Q: What does r2SCAN meta-GGA give for gamma-titanium monohydride in P4_2/mmc, tetragonal?
A: The unscreened plasma energy of free electrons is 3.31 eV, the least unscreened plasma energy over polarisations is 2.53 eV, the lowest plasmon is 5.55 eV, the sunlight absorbed by an opaque piece is 45 %, the daylight through a 10 nm film is 24 % and the width of hyperbolic range is 0.00 eV.

Q: What does r2SCAN meta-GGA give for In9Pd2Ca3 in Immm, orthorhombic?
A: The unscreened plasma energy of free electrons is 3.93 eV, the least unscreened plasma energy over polarisations is 3.41 eV, the lowest plasmon is 11.73 eV, the plasmonic quality −ε1/ε2 at 633 nm is 0.29, the sunlight absorbed by an opaque piece is 37 % and the daylight through a 10 nm film is 21 %.

Task: estimate the r2SCAN meta-GGA result for BiPd4Mg in C2/m, monoclinic.
Answer: unscreened plasma energy of free electrons 5.36 eV, least unscreened plasma energy over polarisations 4.80 eV, lowest plasmon 12.66 eV, plasmonic quality −ε1/ε2 at 633 nm 0.49, sunlight absorbed by an opaque piece 34 % and daylight through a 10 nm film 30 %

Q: What does r2SCAN meta-GGA give for SnInNi4Ba2 in P-3m1, trigonal?
A: The unscreened plasma energy of free electrons is 3.90 eV, the least unscreened plasma energy over polarisations is 1.03 eV, the lowest plasmon is 10.09 eV, the sunlight absorbed by an opaque piece is 46 %, the daylight through a 10 nm film is 36 % and the width of hyperbolic range is 0.06 eV.